Calculated properties

[r²SCAN] Cs2AuI (space group Fm-3m): lowest optical phonon at the zone centre (negative if imaginary) = 37.14 cm⁻¹